Calculated properties

formula, space group, method, result
TaW4, I4/m, r²SCAN, states at Fermi level with spin-orbit coupling 0.34 per eV per atom; cohesive energy with spin-orbit coupling 7.66 eV/atom
PuMgS2, "P-3m1, No. 164", r²SCAN, net spin moment (with spin-orbit coupling) 1.94 μB per formula unit
ZnSbN, Cm, HSE06, computed band gap with spin-orbit coupling 0.00 eV
ZnNa2H4, "Pnma, No. 62", r²SCAN, mean Bader basin volume (Na) 9.8 Å³; mean Bader basin volume (Zn) 17.0 Å³; mean Bader basin volume (H) 12.4 Å³
Ag2AsS2, C2/m, r²SCAN, bulk modulus 47 GPa
ZrTiPdCu, P4mm, r²SCAN, absorption of a small sphere in water (400 to 700 nm) 14 μm²/μm³; absorption of a small sphere in water (700 to 1350 nm) 4.3 μm²/μm³
C12H11N3O2, "P-1, No. 2", r2SCAN+rVV10, mean Bader basin volume (C) 9.6 Å³; mean Bader basin volume (H) 6.2 Å³; mean Bader basin volume (O) 15.1 Å³; mean Bader basin volume (N) 14.0 Å³
UHg2Rb2Br6, "C2/m, No. 12", r2SCAN+rVV10, "electrons per atom (filled shells, Rb 4p) 6.0; band centre from the valence band top (filled shells, Rb 4p) -10.78 eV; electrons per atom (filled shells, Hg 5d) 10; band centre from the valence band top (filled shells, Hg 5d) -4.88 eV; electrons per atom (filled shells, U 6d) 2.2; electrons per atom (filled shells, U 5f) 2.9"
In2Rh3V, "P4/mmm, No. 123", r²SCAN, "electrons per atom (filled shells, V 3d) 3.7; band centre from the Fermi level (filled shells, V 3d) -2.36 eV; electrons per atom (filled shells, Rh 4d) 8.4; band centre from the Fermi level (filled shells, Rh 4d) -2.74 eV; electrons per atom (filled shells, In 5s) 1.0; band centre from the Fermi level (filled shells, In 5s) -6.90 eV"
Ba2HgNpS6, P21/c, r2SCAN+rVV10, volume 26.7 Å³ per atom
AgPtMg4La2, "Amm2, No. 38", r²SCAN, volume 24.4 Å³ per atom
CaNb2F11, Ibam, HSE06, sizes of the largest moments within atomic spheres (Nb) 0.24 μB
C5H9N9O2S, P-1, r2SCAN+rVV10, hole mass (along a) 2.0 m_e; hole mass (at 7° from c) 15 m_e
Ga9HfSc2, "P4/mmm, No. 123", r²SCAN, resistivity times mean free path along worst axis 12.5 ×10⁻¹⁶ Ω m²
neon, "Fm-3m, No. 225", r2SCAN+rVV10, "electrons per atom (filled shells, Ne 2p) 6.0; band centre from the valence band top (filled shells, Ne 2p) -0.48 eV"
Mo2Sr2N5, "Pmm2, No. 25", r²SCAN, nearest neighbours (Mo–N) 1.77 Å; nearest neighbours (Sr–N) 2.59 Å